First-principles data

1. CoZnSn, (100) film, about 10 Å thick (on the ordered crystal's own axes), with Mn for the outermost Co: PBEsol density of states within about 0.2 eV of the Fermi energy 0.653 states/eV per atom, spin polarisation in the vicinity of the Fermi level -8.61 %, max. atomic spin moment ms 3.050 μB
2. orthorhombic Ta2NbW3Mo6 (001) surface in No. 71, 13.4-Å-thick slab: HSEsol computed electronic band gap 0.00 eV
3. Au2Al, (110)-oriented film, approximately 8 Å thick, with Ga on the outermost Al sites: HSEsol (remark: doubtful) density of states within about 0.2 eV of the Fermi energy 0.304 states/eV per atom
4. AuGa2 in Fm-3m, (111) surface, 10.5 Å film: LDA work function φ 4.53 eV
5. VMoGe4 in Cmme: LDA computed electronic band gap 0.00 eV
6. hexagonal Ti2Al (10-10) surface in No. 194, 3.9-Å-thick slab: r2SCAN surface formation energy 2.37 J m⁻²
7. cubic PuRh3 (111) surface in No. 221, 9.1-Å-thick slab: PBEsol density of states within about 0.2 eV of the Fermi energy 4.197 states/eV per atom
8. orthorhombic FeInGaO4 in No. 74, neutral Ga antisite on the Fe site, 28 atoms per supercell: HSE12s total magnetization of the cell 12.08 μB, max. atomic spin moment ms 3.675 μB
9. tetragonal NiAu2Zn3 (101) surface in No. 123, 8.6-Å-thick slab: PBEsol surface formation energy 1.36 J m⁻²
10. Hf2BC3 in Imm2: MACE-MPA-0 (machine-learned potential) E_form -0.17 eV per atom
11. orthorhombic Ga5AlP3Sb3 in No. 25, neutral Ga vacancy (site 4 of 5), 24 atoms per supercell: HSE06 (remark: doubtful) computed largest energy gap near the Fermi level 0.816 eV, total magnetization of the cell 0.500 μB, max. atomic spin moment ms 0.081 μB
12. tetragonal Zr4MoGe3 in No. 140: BEEF-vdW atomic volume 18.7 Å^3/atom
13. wurtzite GaN in P63mc, Sc substituting for Ga, 1 in 18: r2SCAN unit-cell parameter a 3.207 Å, unit-cell edge length c 5.207 Å, average distance from the dopant site to its 4 nearest neighbors 2.067 Å, change in average atomic volume 1.441 %
14. trigonal ZrB2 (zirconium diboride) in No. 164, Ni substituting for Zr, 1/18 substitution: PBEsol ΔE_sub 4.89 eV
15. Co2AlSi2 in P-3m1, Sn substituting for Co, 1 in 12: HSE06 ΔE_sub 3.92 eV
16. monoclinic Mg3Zn3S4Se2 in No. 8: MACE-MPA-0 (machine-learned potential) bulk elastic modulus 57 GPa